First-principles data

We ran r2SCAN meta-GGA on Sr₂NbSbO₇ in Cm, monoclinic and found that its average volume per atom is 14.0 Å³ per atom.
We ran r2SCAN meta-GGA on Ta incorporated on the Nb sublattice (Ta_Nb) in ZrNbAlC in P6₃mc, hexagonal (1 in every 8 substituted) and found that its electronic density of states near the Fermi level (within about 0.4 eV) is 0.336 states/eV per atom.
We ran r2SCAN meta-GGA on Si incorporated on the B sublattice (Si_B) in a sheet of BSe (1 in every 32 substituted) and found that its net spin magnetisation per cell is 1 Bohr magnetons and its max. atomic spin moment ms is 0.065 Bohr magnetons.
When Co substituting for Pt in Y5Pt2Ag in Fmmm (1 in 8) is calculated with r2SCAN meta-GGA, the electronic density of states near the Fermi level (within about 0.4 eV) is 0.958 states/eV per atom.